Simulation summary

Task: estimate the DD-PBE0 on HSE06 geometries result for a defect pair of aluminum incorporated on the silicon sublattice and zirconium incorporated on the silicon sublattice (AlSi–ZrSi) in α-quartz silicon(IV) oxide [#154] (charge 0, spin 1/2, about C1 symmetry, nucleus: Zr with 4 O at 1.90 to 2.03 Å, part of the defect, 2.03 Å from the atom with the most spin) (remark: HSE06, which gave the structure, may spread the hole too far; the isotropic part is numerically unsure by about 3 MHz; the isotropic part lacks core polarization).
Answer: isotropic component of the ⁹¹Zr hyperfine tensor 15.1 MHz

Task: estimate the r2SCAN+rVV10 result for 2H-WSe2 (P63/mmc) substitutionally doped with tellurium to 3.2×10²⁰ cm⁻³ (1% of the selenium sites) (bulk layered crystal, periodic array of neutral dopants, at the undoped r2SCAN+rVV10 lattice, site symmetry 3m) (remark: not checked against measurements).
Answer: ⟨d_NN⟩ around Te 2.702 Å, Te offset from the regular lattice position 0.22 Å and average first-shell distance around the replaced atom in the undoped lattice 2.533 Å